First-principles data

When TaNb5Se24I2 (space group Cccm) is calculated with DFT (r2SCAN) (remark: doubtful: the cell and its end members may not have kept one structure), the energy of mixing from Nb3Se12I and Ta3Se12I in the P4/mnc structure is -3.683 meV/atom.